{"formula": "gaseous BMe2(OH)", "case": "name: hydroxydimethylborane", "xc": "binary-encounter-Bethe (BEB) theory on Hartree-Fock orbitals with an ωB97M-V threshold", "remark": "not checked against measurements", "total EI cross section (12 eV) [Å²]": 0.115, "total EI cross section (15 eV) [Å²]": 0.607, "total EI cross section (20 eV) [Å²]": 2.58, "total EI cross section (30 eV) [Å²]": 5.70, "total EI cross section (50 eV) [Å²]": 8.45, "total EI cross section (70 eV) [Å²]": 9.16}
{"formula": "gaseous Si(OEt)4", "case": "name: tetraethoxysilane (TEOS)", "xc": "binary-encounter-Bethe (BEB) theory on Hartree-Fock orbitals with an ωB97M-V threshold", "remark": "not checked against measurements", "total EI cross section (12 eV) [Å²]": 0.365, "total EI cross section (15 eV) [Å²]": 2.12, "total EI cross section (20 eV) [Å²]": 7.78, "total EI cross section (30 eV) [Å²]": 17.4, "total EI cross section (50 eV) [Å²]": 26.3, "total EI cross section (70 eV) [Å²]": 28.9}
{"formula": "gaseous CH2FBr", "case": "name: bromofluoromethane", "xc": "binary-encounter-Bethe (BEB) theory on Hartree-Fock orbitals with an ωB97M-V threshold", "remark": "not checked against measurements", "total EI cross section (12 eV) [Å²]": 0.212, "total EI cross section (15 eV) [Å²]": 1.05, "total EI cross section (20 eV) [Å²]": 2.47, "total EI cross section (30 eV) [Å²]": 4.66, "total EI cross section (50 eV) [Å²]": 6.59, "total EI cross section (70 eV) [Å²]": 7.06}
{"formula": "gaseous Ga(OMe)3", "case": "name: trimethoxogallium", "xc": "binary-encounter-Bethe (BEB) theory on Hartree-Fock orbitals with an ωB97M-V threshold", "remark": "not checked against measurements", "total EI cross section (12 eV) [Å²]": 0.320, "total EI cross section (15 eV) [Å²]": 1.45, "total EI cross section (20 eV) [Å²]": 4.26, "total EI cross section (30 eV) [Å²]": 9.11, "total EI cross section (50 eV) [Å²]": 13.7, "total EI cross section (70 eV) [Å²]": 15.2}